Calculated properties

At the r²SCAN+rVV10 level, a TaN(111)/t-Hf$_{0.5}$Zr$_{0.5}$O$_2$(100)/TaN(111) capacitor (P42/nmc film, Ta-terminated electrodes) under short-circuit boundary conditions (8 cation planes thick, ordered alloy, clamped to the polar phase's lattice, pseudocubic indices, fourfold axis in the plane along the polar phase's long axis, rock-salt TaN strained to fit the film, abrupt single-domain model, at the narrower of its two interfaces) (remark: not checked against measurements; some inner layers became distorted; an electrode reconstructed; the film reconstructed here) shows an areal density of contacts from the film's Hf to the electrode's N of 1.3 per nm², a shortest length of contacts from the film's Hf to the electrode's N of 2.25 Å, a mean length of contacts from the film's Hf to the electrode's N of 2.25 Å, an areal density of contacts from the film's Zr to the electrode's Ta of 16.4 per nm², a shortest length of contacts from the film's Zr to the electrode's Ta of 2.76 Å and a mean length of contacts from the film's Zr to the electrode's Ta of 3.54 Å.